DFT results

r2SCAN gives Au9Mg2Zn [No. 123] an optical reflectivity R at 450 nm of 51 %, an optical reflectivity R at 550 nm of 58 %, an optical reflectivity R at 633 nm of 74 % and an optical reflectivity R at 650 nm of 78 %. r2SCAN gives Ca3IrGe3 [Cmcm] a Re(ε) at 633 nm of 7.8 and an imaginary part of the dielectric function at 633 nm of 19. r2SCAN predicts that Al4Mg5Pd4 [No. 87] has a shear modulus of elasticity of 28.5 GPa, an elastic modulus of 76.9 GPa, a Poisson's ratio σ of 0.35, a calculated density of 4.86 g cm⁻³, an incompressibility K of 86.3 GPa and an AU of 5.7. r2SCAN predicts that K2Nb2O7Ra [No. 139] has an electronic band gap at the r2SCAN level without SOC of 1.76 eV. r2SCAN predicts that potassium bisulfide [No. 11] has a conduction-band density-of-states effective mass of 0.43 m₀, an effective conduction band density of states (300 K) of 7.1e+18 cm⁻³, an energy offset of the second conduction band from the first of 0.42 eV, an effective mass (holes) of 2.0 m₀, a hole DOS mass mdh of 2.4 m₀ and an effective density of states in the valence band at room temperature of 9.4e+19 cm⁻³. r2SCAN gives C3Nb2Ta2 [No. 12] an elastic constant C44 of 145 GPa, an elastic constant C55 of 141 GPa, an elastic constant C66 of 193 GPa, an elastic constant C15 of 7.4 GPa, an elastic constant C25 of 1.9 GPa and an elastic constant C35 of 32.1 GPa. r²SCAN+U predicts that MnNa4O6Sb [No. 1] has an average volume per atom of 11 Å³ per atom. r2SCAN predicts that Ho5O4(TeO3)2Cl3 [C2/m] has a conduction-band density-of-states effective mass of 3.1 m₀, an effective conduction band density of states (300 K) of 1.4e+20 cm⁻³, an energy offset of the second conduction band from the first of 0.61 eV, an effective mass (holes) of 2.1 m₀, a hole DOS mass mdh of 7.3 m₀ and an effective density of states in the valence band at room temperature of 5e+20 cm⁻³.